Calculated properties

removal of OH from gaseous Sb(OH)3 to leave Sb(OH)2
functional: r2SCAN-D4//ωB97X-D3(BJ)
remark: not checked against measurements
bond dissociation energy at 0 K: 3.75 eV

O-vacancy defect in a-In-Ga-Zn-O of metal composition In:Ga:Zn = 1:1:2 (atomic), 162-atom sample no. 8
functional: HISS + transition-state theory with r2SCAN prefactors
remark: a learned potential made the glass; not checked against measurements; corrected for the glass's own relaxation
log10 of the defect's diffusivity in cm²/s (charge +2, at 100 °C): -24.0
log10 of the defect's diffusivity in cm²/s (charge +2, at 200 °C): -18.9
log10 of the defect's diffusivity in cm²/s (charge +2, at 300 °C): -15.5
log10 of the defect's diffusivity in cm²/s (charge +2, at 400 °C): -13.1

reaction Co(CH3CH(CH3)NCHCNCH(CH3)CH3)(iPr-dad)* → Co(iPr-dad)* + CH3CH(CH3)NCHCNCH(CH3)CH3* on Si-terminated CoSi2(111), iPr-dad: 1,4-diisopropyl-1,4-diazabutadiene
functional: harmonic transition-state theory on optB88-vdW//rev-vdW-DF2
remark: the same calculation in rev-vdW-DF2 missed its lab check on barriers; close to its periodic image, so may depend on the cell's size; the barrier may be too low, as DFT didn't follow the whole path; the barrier may be far too high, as the path may not begin at the reactant's lowest pose; DFT didn't follow the whole path
log10 of the forward rate constant in s⁻¹ (200 °C): 4.8
log10 of the forward rate constant in s⁻¹ (300 °C): 6.2
log10 of the forward rate constant in s⁻¹ (400 °C): 7.1

the third transition state in the aqueous cleavage of the Si-N bond of Si(NHSiH3)3-NH2 (a cluster model of silicon nitride) by water (helped by H2SO4), 3 further explicit waters, etchant at 1 mol/L, its parts already together, associative path; at this point: H transfer
functional: B3LYP-D4/C-PCM
Si-N distance (bond to the leaving group): 2.018 Å
magnitude of the imaginary frequency: 772 cm-1

bare amorphous InGaZnO4, S atom (bonded to 2 H, and to Ga of the surface; donating an H bond to O) of intact adsorbed H2S, coverage 0.86 per nm²
functional: r2SCAN ΔSCF on r2SCAN+rVV10 geometries
remark: not checked against measurements; one small patch, and a learned potential made the glass; at best metastable, as a reacted form is lower
core-level S 2p3/2 binding-energy shift (relative to S bonded to 2 H in gaseous H2S): -0.59 eV
initial-state part of the S 2p3/2 shift (relative to S bonded to 2 H in gaseous H2S): 1.52 eV
final-state (screening) part of the S 2p3/2 shift (relative to S bonded to 2 H in gaseous H2S): -2.11 eV

monoclinic gallium(III) oxide, interstitial Na (Na_i)
functional: r2SCAN with HSE06 band edges
remark: a lower state may be missing
highest stable charge: 1 e
lowest stable charge: 0.00 e

Al3Ni2 (space group P-3m1), Co dopant on a Ni site (CoNi)
functional: r2SCAN + defect scattering theory
remark: not checked against measurements
residual resistivity in the dilute limit (averaged over directions): 1.85 μΩ cm per at.%
residual resistivity in the dilute limit (along a): 1.45 μΩ cm per at.%
residual resistivity in the dilute limit (along c): 2.64 μΩ cm per at.%

hydroxylated monoclinic-phase HfO2 (-111), OH site density 2.3 per nm² terminal plus 2.3 per nm² bridging, reaction O-Hf(NEtMe)3* → O-HfH(NEtMe)2* + MeN=CHMe (β-hydride elimination; following O-H* + Hf(NEtMe)4 → O-Hf(NEtMe)3* + HNEtMe; the grafted Hf is bonded to two O of the surface), 1.31 nm² cell
functional: r2SCAN+rVV10
Bader charge of the reacting Hf atom at the transition state: 2.47 e
Bader charge of the reacting C atom at the transition state: 0.72 e
Bader charge of the reacting N atom at the transition state: -1.32 e
Bader charge of the reacting H atom at the transition state: -0.55 e